Simulation summary

formula  symmetry  system  method  remark  result
acetylacetone (enol) adsorbed on Ir(111), with a quarter layer of O in fcc hollows (2×2)  -  adsorbed as the whole molecule, 0.98 per square nanometre  vdW-DF2  a bond of the surface opens  shortest interfacial C-O bond, adsorbate C to substrate O 1.36 angstrom
hydroxylated monoclinic HfO2(001), with 7.6 bridging OH per nm²  -  reaction O-H* + Si2Cl6 → O-Si(SiCl3)Cl2* + HCl (first ligand exchange; SiCl3 = trichlorosilyl), 1.06 nm² cell  ωB97M-V//r²SCAN+rVV10  not checked against measurements  E_ads of the unreacted molecule (negative = bound) -2.40 eV; energy of reaction from isolated reactants to isolated products, at the best site identified -2.13 eV
aqueous species Y(HPO4)(H2O)8⁺  -  capped square antiprismatic, singlet, ligand bound by 1 phosphoryl O, protonated at phosphoryl O; ligand, in any protonation state: phosphate  B3LYP-D4/C-PCM with no outer waters  -  highest harmonic vibrational frequency 3841 cm^-1
SnBr2 + F channel of gas-phase SnFBr2 dissociation  -  -  CCSD(T)//ωB97X-D3(BJ)  not checked against measurements  dissociation energy at 0 K 2.97 eV
borophosphosilicate glass with three B and two P to 14 Si (modelled as Si28B6P4O75)  -  one triplet O2 molecule, at one cell's lowest site, centred 3.01 Å from the nearest atom of the undisturbed glass, closest contact O to O 2.91 Å, at rest  r²SCAN+rVV10  the glass is a bond-switching model; the search can miss sites where the gas takes an electron or reacts  highest harmonic frequency of the guest (host atoms fixed) 1640 cm^-1; 2nd highest harmonic frequency of the guest (host atoms fixed) 120 cm^-1; rigid-host harmonic frequency ω of guest mode 3 (in descending order of frequency) 110 cm^-1; 4th highest harmonic vibrational wavenumber of the guest in the rigid glass 100 cm^-1; 5th highest harmonic vibrational wavenumber of the guest in the rigid glass 80 cm^-1; 6th highest harmonic vibrational wavenumber of the guest in the rigid glass 70 cm^-1
H3PO4-mediated splitting of the Hf–O bond in the HfF3-OSi(OH)3 cluster model of hafnium silicate in aqueous media  -  plus 3 explicit H2O, etchant conc. 1 M, route beginning with attachment of the incoming group to the metal  ωB97M-V/SMD//B3LYP-D4  this method missed its lab check; includes the metal's uptake of water; the metal may hold too few waters; forms with a further bridge, which can be much lower, were left out  product complex (PC) electronic energy relative to infinitely separated reactants -174.7 kJ/mol
BH3* dissociation into BH2* + H* on the Rh(111) surface at an acac coverage of 1.3 nm⁻²  -  1.57 nm² cell, acac: acetylacetonate  RPBE//rev-vdW-DF2  any barrier to entering the layer is left out  apparent activation barrier, referenced to the gas-phase reactant -1.94 eV
α-cristobalite SiO2(101) with 4.9 single silanols per nm²  -  C atom (in C9H22N3, which has no bond to the surface; bonded to H, N and 2 C; one of 2 alike) of reacted N,N'-diisopropyl-N'',N''-dimethylguanidine (turned into C9H22N3 (with H from the slab, with no bond to the surface)), coverage 0.61 per nm²  r²SCAN on r²SCAN+rVV10 geometries  other products may be lower  Bader atomic charge q(C) in the electronic ground state 0.40 e; C Bader charge (core-hole state, incl. hole charge) -0.72 e; core-hole-induced increase in the adsorbate's Bader electron count (overestimates CT) 0.07; CLS_max − CLS_min for C 1s over like atoms (initial state) 0.24 eV
polar orthorhombic (Pca21) ZrO2 with Ga on 6.25% of the cation sites, Sc on 6.25% of the cation sites and compensating vacancies on 3.12% of the O sites  -  stress-free, one quasi-random Zr28Ga2Sc2O62 cell  GGA-PBEsol  not checked against measurements; the polar phase is strongly distorted  direction-averaged optical permittivity 5.35
gaseous Ga(SiMe3)Cl2  -  name: dichloro(trimethylsilyl)gallium  ωB97X-D3(BJ)  -  distance between Ga and Si 2.388 angstrom; centre-to-ligand Ga–Cl distance 2.151 angstrom; ∠Cl–Ga–Cl 111 degrees; smallest angle between Ga–Cl and Ga–Si bonds at the same Ga atom 124 degrees; max. bond angle Cl-Ga-Si 125 degrees
TiAl  P4/mmm  C trapped at a vacancy of Al, C next to 4 Ti and 1 Al, including the vacancy's formation, C taken from CH4 with release of H2, removed Al referred to the pure element  r²SCAN+rVV10 on rescaled r²SCAN geometries  not checked against measurements; run without spin, though r2SCAN would give the crystal moments  heat of solution without zero-point correction 3.38 eV; ΔE_sol (with r2SCAN ZPE correction) 2.83 eV
beta-Ga2O3  -  substitutional nitrogen on the oxygen site adjacent to substitutional chlorine on the oxygen site, charge-state-specific ground-state geometry  DD-r²SCAN  not checked against measurements  lowest eigenvalue of the elastic dipole tensor in charge state 0 (positive for lattice expansion) 14.2 eV; median of the three elastic dipole tensor eigenvalues for the defect with charge 0 (positive when the crystal tends to expand) 14.3 eV; elastic dipole tensor, max. principal value (q = 0, > 0 for expansion) 18.0 eV
polar orthorhombic (Pca21) HfO2 with N on 3.12% of the anion sites and compensating vacancies on 1.56% of the O sites  -  (001) epilayer, biaxial strain ε∥ = +2%, cell contents Hf32O61N2  r²SCAN+rVV10  -  mean Z* of Hf 5.15 e; mean Z* of O -2.60 e; mean Z* of N -3.03 e
Si0.75Ge0.25(001)/SiO2 interface with Si0.75Ge0.25 pseudomorphically strained to Si  -  Si dangling bond (backed by two Si and one Ge, a centre of the Pb family) near the interface, 0.9 Å into the Si0.75Ge0.25 from interface 1, total charge 0, reaction: Si-H → bare Si + H in a nearby bond  HISS  one path at one site in one model; more than one step, with one saddle converged; the same calculation in HSE06 missed its lab check  forward activation energy 2.85 eV
oxidation of the Si–Ge bond in the SiGe cluster model Si(GeH3)F2-GeH3 by H2O2 in aqueous solution  -  1 M etchant, +3 explicit H2O, multi-step oxidation  ωB97M-V/SMD//B3LYP-D4  this method missed its lab check  free energy of the pre-reaction complex with respect to the isolated reactants at 25 °C 27.5 kJ/mol; Gibbs energy of activation for TS1 measured from the separated reactants (Si-O formation and H transfer, 25 °C) 41.2 kJ/mol; ΔG(INT) vs. separated reactants (adduct, 25 °C) 37.9 kJ/mol; Gibbs energy of the second transition state relative to the separated reactants (Ge-O forms, Si-Ge breaks, O-O breaks and 2 H transfers, 25 °C) 76.2 kJ/mol; free energy of the product complex with respect to the isolated reactants at 25 °C -451.0 kJ/mol
stack of SiO2 on the polar faces of 4H-SiC (model 4)  -  interface 1, the Si face, (0001), of 4H-SiC against SiO2  TASK  one small model of the interface; the same calculation in HSE06 missed its lab check  valence band offset (VBM of 4H-SiC less that of amorphous SiO2) 2.31 eV; conduction band offset (CBM of amorphous SiO2 less that of 4H-SiC) 3.23 eV
Pt(001)/P4mm-PbTiO3(001)/Pt(001) junction in short circuit  -  17 cation planes thick, ending in PbO, fcc Pt strained to fit the film, abrupt single-domain model, at the interface that the polarization points away from  r²SCAN+rVV10  not checked against measurements  distance between the film's outermost cation plane and the first electrode plane 2.60 angstrom; corrugation of the electrode plane nearest the film 0.30 angstrom; QTAIM charge per unit area on the closer half of the electrode 0.87 e/nm²; average atoms-in-molecules (AIM) charge q(O) of the film's outermost oxygen -1.06 e; maximum protrusion of film oxygen beyond the film's outermost cations 0.47 angstrom
gas-phase reaction BH2(NEtMe) → BH3 + MeN=CHMe  -  -  r²SCAN-D4//PBE0-D3(BJ)  not checked against measurements; the saddle lies below the separated products  single-step enthalpy barrier at 298 K 195.6 kJ/mol
orthorhombic SiZr  Cmcm  interstitial zirconium, lowest-energy non-dumbbell interstitial found, in an open site  PBEsol + dilute-defect thermodynamics  not checked against measurements  effective formation energy at 300 °C in the stoichiometric crystal 8.92 eV; effective defect formation energy E_f,eff from the local Arrhenius slope of concentration at 300 °C, off-stoichiometric with 0.2 at.% excess Si 10.41 eV; effective defect formation energy E_f,eff from the local Arrhenius slope of concentration at 300 °C, off-stoichiometric with 0.2 at.% excess Zr 6.48 eV
tetragonal NTi2  P42/mnm  ruthenium at an interstitial site  r²SCAN  not checked against measurements; a lower, disordered structure isn't counted  dissolution energy of Ru, referenced to bulk Ru 4.37 eV
splitting of Si(OH)2F–CH3 (a cluster mimicking low-k organosilica) at the Si–C bond by HF under aqueous conditions  -  3 additional explicit water molecules, 1 M etchant, associative mechanism  LC-ωPBE-D3(BJ)/SMD//B3LYP-D4  this method missed its lab check  free energy of the pre-reaction complex with respect to the isolated reactants at 25 °C 20.0 kJ/mol; Gibbs energy of activation for TS1 measured from the separated reactants (Si-F formation and H transfer, 25 °C) 52.2 kJ/mol; ΔG(INT) vs. separated reactants (adduct, 25 °C) 45.7 kJ/mol; Gibbs free energy of TS2 (Si–C bond cleavage with 2 H transfers) relative to the separated reactants at 25 °C 152.0 kJ/mol; free energy of the product complex with respect to the isolated reactants at 25 °C -81.4 kJ/mol
InGaZnO4 in a low-density amorphous state at 4.75 g/cm³  -  O atom (neighbours Ga at 1.85 Å (which has 4 O), Zn at 2.00 Å (4 O), In at 2.11 Å (5 O)), defect-free quenched configuration #1, spectral broadening 1 eV, measured ZnO peak used as the energy calibration standard  LAK with a full core hole on r²SCAN geometries  such values missed their lab check; a learned potential made the glass  O K-edge absorption threshold (taken at a cross-section of 0.25 Mb) 531.47 eV; center of gravity of the O K-edge absorption from 528 to 548 eV 538.35 eV; photon energy of the 1st of 3 absorption maxima at the oxygen K edge 533.8 eV; E_peak (O K-edge XAS, 2nd of 3 peaks) 536.6 eV; E_peak (O K-edge absorption, peak 3 of 3) 538.9 eV
polar orthorhombic (Pca21) Hf0.5Zr0.5O2 with In on 12.5% of the cation sites and compensating vacancies on 3.12% of the O sites  -  stress-free, one quasi-random Hf14Zr14In4O62 cell, uniform polarization reversal with the polar and spacer layers swapping roles  GGA-PBEsol  the same calculation in r2SCAN+rVV10 missed its lab check; real films switch at far lower fields  intrinsic Ec from the steepest slope of the path (forward) 6.2 MV/cm; intrinsic switching field from the maximum slope of the energy path, backward 4.4 MV/cm
aqueous cleavage of the Si-C bond of Si(OH)3-CH=CH2 (a cluster model of a low-k film, as made or after a plasma) by HF  -  3 additional explicit water molecules, 1 M etchant, direct pathway without an adduct, not the lowest path found  ωB97M-V/C-PCM//B3LYP-D4  this method missed its lab check  overall free-energy barrier ΔG‡ (25 °C, largest climb from the reactants or any earlier minimum) 156.6 kJ/mol
overlayer of SiF on Si-terminated TiSi(210) (b < c < a setting)  -  A = 0.97 nm²  rev-vdW-DF2  not checked against measurements  integral formation energy per adsorbate at 1.0 nm⁻² coverage, vs. HF(g), SiH4(g) and H2(g) -1.12 eV; integral formation energy per adsorbate at 6.2 nm⁻² coverage, vs. HF(g), SiH4(g) and H2(g) -1.54 eV; integral formation energy per adsorbate at 8.2 nm⁻² coverage, vs. HF(g), SiH4(g) and H2(g) -1.50 eV; integral formation energy per adsorbate at 10.3 nm⁻² coverage, vs. HF(g), SiH4(g) and H2(g) -1.47 eV; integral formation energy per adsorbate at 12.3 nm⁻² coverage, vs. HF(g), SiH4(g) and H2(g) -1.36 eV; integral formation energy per adsorbate at 13.3 nm⁻² coverage, vs. HF(g), SiH4(g) and H2(g) -1.25 eV
reaction Ru(chd)(CO)* → Ru(chd)* + CO* on Ru/Si-terminated CsCl-type RuSi(110)  -  chd: 1,3-cyclohexadiene  r²SCAN+rVV10//rev-vdW-DF2  the same calculation in rev-vdW-DF2 missed its lab check  activation energy from the adsorbed reactant 0.72 eV
protolytic ligand substitution of MoCl5(g) with HN(CH3)2(g) that produces Mo(N(CH3)2)Cl4(g) and releases HCl(g)  -  -  PW6B95-D3(BJ)//ωB97X-D3(BJ)  the same calculation in ωB97M-V missed its lab check on transition metals' reaction enthalpies  ΔHr(T = 298 K) -37.3 kJ/mol
Si-N cleavage reaction in silicon nitride wet etching by aqueous H2F3⁻ (model cluster Si(NHSiH3)2F-NHSiH3)  -  3 additional explicit water molecules, 1 M etchant, associative mechanism  ωB97M-V/C-PCM//B3LYP-D4  this method missed its lab check; ωB97M-V's Si-N barriers are far below those from measured etch rates  overall free-energy barrier ΔG‡ (25 °C, largest climb from the reactants or any earlier minimum) 54.9 kJ/mol; log10 k (Eyring, per bond, k in s⁻¹, 25 °C, 1 M etchant) 3.2
the gas-phase dissociative ionization e⁻ + GaCl3(NH3) → GaCl2(NH3)⁺ + Cl + 2 e⁻  -  -  ωB97M-V//ωB97X-D3(BJ)  not checked against measurements  thermodynamic threshold (T = 0 K) 11.13 eV
AlMe2Cl adsorbed on amorphous Ta2O5 with 4.7 OH per nm²  -  adsorbed as the whole molecule, 0.79 per square nanometre  r²SCAN+rVV10  not checked against measurements; one small patch, and a learned potential made the glass; the surface is metastable, as it has a lower form  adsorption energy referenced to ½ [Me2AlCl]2 -1.42 eV
N2H4* dissociation to 2 NH2* on the N/Ti termination of TiN(100)  -  -  optB88-vdW//rev-vdW-DF2  not checked against measurements  surface reaction energy ΔE, each adsorbate in its own cell -1.63 eV
bcc W(110)/W(110) interface with 3.5 × 10¹⁴ Si atoms/cm² between the two sides  -  stacking from bottom to top, close-packed rows parallel  RPBE  the same calculation in r2SCAN missed its lab check; an idealized interface; the parted faces rebuild  smallest work of separation among the possible fracture planes 5.28 J m-2